DFT results

r²SCAN predicts that RhTi3Te6 [R-3] has an elastic constant (C11) of 104 GPa, an elastic constant (C12) of 29.7 GPa, an elastic constant (C13) of 39.1 GPa, an elastic constant (C33) of 97.1 GPa, an elastic constant (C44) of 48.4 GPa and an elastic constant (C14) of -1.0 GPa.

r²SCAN predicts that Sc₅Mo₂ [I4/mmm] has an elastic constant (C11) of 184 GPa, an elastic constant (C12) of 24.8 GPa, an elastic constant (C13) of 49.6 GPa, an elastic constant (C33) of 105 GPa, an elastic constant (C44) of 50.1 GPa and an elastic constant (C66) of 26.7 GPa.

r²SCAN predicts that NiCo₅Se₈ [F4̄3m] has an elastic constant (C11) of 141 GPa, an elastic constant (C12) of 64.7 GPa and an elastic constant (C44) of 47.3 GPa.

r2SCAN+rVV10 gives Sr6IrBi2 [P-62m] an elastic constant (C11) of 59.8 GPa, an elastic constant (C12) of 20.8 GPa, an elastic constant (C13) of 21.7 GPa, an elastic constant (C33) of 51.3 GPa and an elastic constant (C44) of 20.6 GPa.

r²SCAN gives La₄Pd₃Au₅ [Pm] an elastic constant (C46) of 1.2 GPa.

r²SCAN gives DyNiAl2 [Cmcm] an elastic constant (C44) of 68.0 GPa, an elastic constant (C55) of 105 GPa and an elastic constant (C66) of 56.3 GPa.

r²SCAN predicts that Ta4FeRh [P4/mcc] has an elastic constant (C11) of 309 GPa, an elastic constant (C12) of 186 GPa, an elastic constant (C13) of 159 GPa, an elastic constant (C33) of 387 GPa, an elastic constant (C44) of 62.2 GPa and an elastic constant (C66) of 54.6 GPa.

r²SCAN gives CaMg₅Au₆ [P2/m] an elastic constant (C44) of 27.9 GPa, an elastic constant (C55) of 16.6 GPa, an elastic constant (C66) of 40.3 GPa, an elastic constant (C15) of -1.1 GPa, an elastic constant (C25) of 0.8 GPa and an elastic constant (C35) of -0.5 GPa.

r²SCAN gives KGd(CO3)2 [C2/c] an elastic constant (C46) of 4.7 GPa.

r²SCAN gives SrHo₂S₄ [Pnma] an elastic constant (C44) of 43.3 GPa, an elastic constant (C55) of 27.9 GPa and an elastic constant (C66) of 32.8 GPa.

r²SCAN predicts that BaLa₄Ti₄O₁₅ [P3c1] has an elastic constant (C11) of 293 GPa, an elastic constant (C12) of 117 GPa, an elastic constant (C13) of 88.3 GPa, an elastic constant (C33) of 215 GPa, an elastic constant (C44) of 66.9 GPa and an elastic constant (C14) of -20.7 GPa.

r²SCAN gives Zr₄NbNi₄P₄ [I4/m] an elastic constant (C11) of 306 GPa, an elastic constant (C12) of 116 GPa, an elastic constant (C13) of 135 GPa, an elastic constant (C33) of 300 GPa, an elastic constant (C44) of 118 GPa and an elastic constant (C66) of 101 GPa.

r2SCAN+rVV10 gives SiTe2 [Ibam] an elastic constant (C11) of 17.6 GPa, an elastic constant (C12) of 9.9 GPa, an elastic constant (C13) of -1.2 GPa, an elastic constant (C22) of 16.4 GPa, an elastic constant (C23) of 5.5 GPa and an elastic constant (C33) of 71.6 GPa.

r²SCAN gives Ba₂Pd₂In [C2/c] an elastic constant (C11) of 62.1 GPa, an elastic constant (C12) of 31.3 GPa, an elastic constant (C13) of 40.1 GPa, an elastic constant (C22) of 68.3 GPa, an elastic constant (C23) of 36.4 GPa and an elastic constant (C33) of 73.1 GPa.

r2SCAN+rVV10 gives CsKCd₂Sb₂ [P3̄m1] an elastic constant (C11) of 74.3 GPa, an elastic constant (C12) of 26.2 GPa, an elastic constant (C13) of 9.9 GPa, an elastic constant (C33) of 24.1 GPa, an elastic constant (C44) of 12.9 GPa and an elastic constant (C14) of 2.4 GPa.

r2SCAN+U gives Li₅CrCl₈ [Cmmm] an elastic constant (C44) of 18.2 GPa, an elastic constant (C55) of 11.9 GPa and an elastic constant (C66) of 18.1 GPa.